Simulation summary

The (101) surface plane of Ta4GaB [P4/mcc] (9.6 Å film) was studied in HSE12 (remark: doubtful: it includes the strain energy of another functional's geometry), where its surface energy γ equals 3.25 J/m2.
The (11-20) surface plane of SrCa2Zn2Ga2 [R-3m] (9.0 Å film) was studied in PET-OMAD-S (machine-learned potential), where its surface energy γ equals 0.81 J/m2.
The (010) surface plane of CuGe2P3 [Cc] (17.0 Å film) was studied in r2SCAN+D3(BJ)-ATM, where its surface energy γ equals 1.06 J/m2.
Within vdW-DF3-opt2, the (10-10) surface plane of Hf3Ti3Ge2Si [P-62m] (12.1 Å film) (remark: doubtful: it includes the strain energy of another functional's geometry) is found to have a surface energy γ of 2.43 J/m2.
Within SevenNet-0 (machine-learned potential), the (010) surface of LaY2Ni4Zn2 [C2/m] (8.2 Å film) is found to have a surface energy γ of 1.03 J/m2.
The (100) surface plane of SrGaAlSe4 [P4/nbm] (7.7 Å film) was studied in PET-OMat-S (machine-learned potential), where its surface energy γ equals 0.16 J/m2.
Within PET-OMat-S (machine-learned potential), the (110) surface plane of Mg4RhNi [P4/mmm] (6.6 Å film) is found to have a surface energy γ of 1.15 J/m2.
Within DFT (r2SCAN), the (11-20) surface of CsO3Br [R3m] (16.1 Å film) is found to have a surface energy γ of 0.21 J/m2.
The (110) surface plane of orthorhombic PtSi [Pnma] (6.1 Å film) was studied in HISS (remark: doubtful: it includes the strain energy of another functional's geometry), where its surface energy γ equals 1.70 J/m2.
The (11-20) surface plane of IrCo2 [P-6m2] (6.5 Å film) was studied in DFT (r2SCAN) (remark: not the ground state; doubtful), where its surface energy γ equals 2.54 J/m2.
The (010) surface plane of MnP-type IrSi [Pnma] (8.1 Å film) was studied in DFT (LDA) (remark: doubtful: it includes the strain energy of another functional's geometry), where its surface energy γ equals 2.46 J/m2.
Within r2SCAN+D3(BJ), the (10-10) surface plane of K4ZnSb2 [R-3m] (8.6 Å film) is found to have a surface energy γ of 0.37 J/m2.
The (101) surface plane of CoGe2 [I4/mcm] (7.5 Å film) was studied in HSEsol (remark: doubtful: it includes the strain energy of another functional's geometry), where its surface energy γ equals 1.22 J/m2.
The (110) surface plane of Ti4Fe5Ga [P4/mmm] (6.2 Å film) was studied in r2SCAN+rVV10 (remark: doubtful: it includes the strain energy of another functional's geometry), where its surface energy γ equals 2.39 J/m2.
Within MS-B86bl, the (11-20) surface of SrBeAsH [P3m1] (4.0 Å film) (remark: doubtful: it includes the strain energy of another functional's geometry) is found to have a surface energy γ of 0.62 J/m2.
Within DFT (r2SCAN), the (001) surface of GdLuO3 [Pnma] (8.4 Å film) (remark: doubtful: it includes the strain energy of another functional's geometry) is found to have a surface energy γ of 1.41 J/m2.